1. the reaction CH3OH* → CH2OH* + H* on Mo(110) precovered with 7.1 F per nm², 1.12 nm² cell: harmonic transition-state theory on optB88-vdW//rev-vdW-DF2 (remark: the same calculation in rev-vdW-DF2 missed its lab check on clean surfaces' barriers; the layer rearranges into a higher form than its reference, and a lower one may exist; the barrier may be too high, as the path starts above the reactants' lowest state) log10(k_rev/s⁻¹) at 300 °C, per site at unit coverages 5.8